Simulation summary

compound  method  shortest distance to an Ag atom at the transition state of the lowest-barrier hop [Å]  h_TS of the easiest hop (zero at the clean surface's outermost atom) [Å]  atoms-in-molecules (AIM) charge at the saddle point of the minimum-barrier hop [e]  abs(μ_spin) on the adatom (Hirshfeld, easiest-hop saddle) [μ_B]
isolated Ni adatom on Ag(100)  r2SCAN+rVV10  2.47  1.89  0.10  1.17